Task: estimate the CCSD(T)//ωB97X-D3(BJ) result for gaseous TiCl3(OAc) (name: (acetato)trichlorotitanium) (remark: not checked against measurements; a large triples correction).
Answer: EA (vertical) 2.06 eV, electron affinity (adiabatic) 2.55 eV and vertical photodetachment energy of the anion 3.02 eV

Q: What does CCSD(T)//ωB97X-D3(BJ) give for gaseous Mo(MeCp)(CO) (name: carbonyl(methylcyclopentadienyl)molybdenum) (remark: not checked against measurements; a ground state's spin is unsure)?
A: The EA (vertical) is 0.71 eV and the vertical photodetachment energy of the anion is 0.88 eV.

Task: estimate the CCSD(T)//ωB97X-D3(BJ) result for gaseous Ta(NEt)I3 (name: (ethylimido)triiodotantalum) (remark: not checked against measurements; probably a little low, as the bonds to iodine come out too short).
Answer: EA (vertical) 1.25 eV and vertical photodetachment energy of the anion 1.78 eV

Q: What does r2SCAN-D4//ωB97X-D3(BJ) give for gaseous Cu(CO) (name: carbonylcopper) (remark: not checked against measurements; this method's vertical and adiabatic electronic energies are in an impossible order, so at least one is poor)?
A: The EA (vertical) is 0.78 eV.